AlWO4 (P21/c) by r2SCAN+U -> one-dimensional rms displacement of Al atoms at 298 K 0.060 Å, one-dimensional rms displacement of W atoms at 298 K 0.050 Å, one-dimensional rms displacement of O atoms at 298 K 0.066 Å
Ag₂S (silver(I) sulfide) (P2₁2₁2) by r2SCAN+rVV10 -> one-dimensional rms displacement of Ag atoms at 298 K 0.150 Å, one-dimensional rms displacement of S atoms at 298 K 0.126 Å
V₄SiTe₄ (Pbam) by r2SCAN+rVV10 -> one-dimensional rms displacement of V atoms at 298 K 0.085 Å, one-dimensional rms displacement of Si atoms at 298 K 0.077 Å, one-dimensional rms displacement of Te atoms at 298 K 0.102 Å
Mn₂CoGe (Imm2) by r2SCAN meta-GGA -> one-dimensional rms displacement of Mn atoms at 298 K 0.081 Å, one-dimensional rms displacement of Co atoms at 298 K 0.084 Å, one-dimensional rms displacement of Ge atoms at 298 K 0.082 Å
LiAlB14 (Imma) by r2SCAN meta-GGA -> one-dimensional rms displacement of Li atoms at 298 K 0.221 Å, one-dimensional rms displacement of Al atoms at 298 K 0.082 Å, one-dimensional rms displacement of B atoms at 298 K 0.057 Å
Nb₂BN (Cmcm) by r2SCAN meta-GGA -> one-dimensional rms displacement of Nb atoms at 298 K 0.049 Å, one-dimensional rms displacement of B atoms at 298 K 0.062 Å, one-dimensional rms displacement of N atoms at 298 K 0.061 Å
antiperovskite Ca₃GeN by r2SCAN meta-GGA -> one-dimensional rms displacement of Ca atoms at 298 K 0.109 Å, one-dimensional rms displacement of Ge atoms at 298 K 0.114 Å, one-dimensional rms displacement of N atoms at 298 K 0.081 Å
CrB-type scandium monosilicide by r2SCAN meta-GGA -> one-dimensional rms displacement of Sc atoms at 298 K 0.071 Å, one-dimensional rms displacement of Si atoms at 298 K 0.072 Å
AgIn₅Te₈ (P-42m) by r2SCAN+rVV10 -> one-dimensional rms displacement of Ag atoms at 298 K 0.181 Å, one-dimensional rms displacement of In atoms at 298 K 0.133 Å, one-dimensional rms displacement of Te atoms at 298 K 0.131 Å
VPt8 (I4/mmm) by r2SCAN meta-GGA -> one-dimensional rms displacement of V atoms at 298 K 0.075 Å, one-dimensional rms displacement of Pt atoms at 298 K 0.066 Å
BaCuFeF₇ (Cc) by r2SCAN+U -> one-dimensional rms displacement of Ba atoms at 298 K 0.102 Å, one-dimensional rms displacement of Cu atoms at 298 K 0.098 Å, one-dimensional rms displacement of Fe atoms at 298 K 0.086 Å, one-dimensional rms displacement of F atoms at 298 K 0.118 Å
SrFe₃O(PO₄)₃ (P2₁/m) by r2SCAN+U -> one-dimensional rms displacement of Sr atoms at 298 K 0.091 Å, one-dimensional rms displacement of Fe atoms at 298 K 0.076 Å, one-dimensional rms displacement of P atoms at 298 K 0.074 Å, one-dimensional rms displacement of O atoms at 298 K 0.101 Å
Co₅MnSe₈ (F-43m) by r2SCAN meta-GGA -> one-dimensional rms displacement of Co atoms at 298 K 0.073 Å, one-dimensional rms displacement of Mn atoms at 298 K 0.086 Å, one-dimensional rms displacement of Se atoms at 298 K 0.076 Å
Gd3Cu3Sb4 (I-43d) by r2SCAN meta-GGA -> one-dimensional rms displacement of Gd atoms at 298 K 0.087 Å, one-dimensional rms displacement of Cu atoms at 298 K 0.089 Å, one-dimensional rms displacement of Sb atoms at 298 K 0.077 Å
Sr₅Si₂N₆ (C2/c) by r2SCAN meta-GGA -> one-dimensional rms displacement of Sr atoms at 298 K 0.097 Å, one-dimensional rms displacement of Si atoms at 298 K 0.070 Å, one-dimensional rms displacement of N atoms at 298 K 0.091 Å
WAl₁₂ (Im-3) by r2SCAN meta-GGA -> one-dimensional rms displacement of W atoms at 298 K 0.055 Å, one-dimensional rms displacement of Al atoms at 298 K 0.085 Å
bcc elemental chromium by r2SCAN meta-GGA -> one-dimensional rms displacement of Cr atoms at 298 K 0.059 Å
gallosilicate sodalite Na₄Ga₃Si₃O₁₂Cl by r2SCAN meta-GGA -> one-dimensional rms displacement of Na atoms at 298 K 0.128 Å, one-dimensional rms displacement of Ga atoms at 298 K 0.086 Å, one-dimensional rms displacement of Si atoms at 298 K 0.082 Å, one-dimensional rms displacement of O atoms at 298 K 0.108 Å, one-dimensional rms displacement of Cl atoms at 298 K 0.145 Å
EuBr₂ (europous bromide) (P4/n) by r2SCAN+rVV10 -> one-dimensional rms displacement of Eu atoms at 298 K 0.124 Å, one-dimensional rms displacement of Br atoms at 298 K 0.130 Å
Mn₂AlSi (I4/mmm) by r2SCAN meta-GGA -> one-dimensional rms displacement of Mn atoms at 298 K 0.071 Å, one-dimensional rms displacement of Al atoms at 298 K 0.071 Å, one-dimensional rms displacement of Si atoms at 298 K 0.071 Å
cristobalite-type boron orthophosphate by r2SCAN meta-GGA -> one-dimensional rms displacement of B atoms at 298 K 0.069 Å, one-dimensional rms displacement of P atoms at 298 K 0.060 Å, one-dimensional rms displacement of O atoms at 298 K 0.079 Å
Mn₃GeC (I4/mcm) by r2SCAN meta-GGA -> one-dimensional rms displacement of Mn atoms at 298 K 0.067 Å, one-dimensional rms displacement of Ge atoms at 298 K 0.072 Å, one-dimensional rms displacement of C atoms at 298 K 0.069 Å
ordered Ba₀.₅Sr₀.₅Si₂ (Pnma) by r2SCAN meta-GGA -> one-dimensional rms displacement of Ba atoms at 298 K 0.109 Å, one-dimensional rms displacement of Sr atoms at 298 K 0.131 Å, one-dimensional rms displacement of Si atoms at 298 K 0.125 Å
KCu₃S₂ (C2/m) by r2SCAN meta-GGA -> one-dimensional rms displacement of K atoms at 298 K 0.135 Å, one-dimensional rms displacement of Cu atoms at 298 K 0.144 Å, one-dimensional rms displacement of S atoms at 298 K 0.114 Å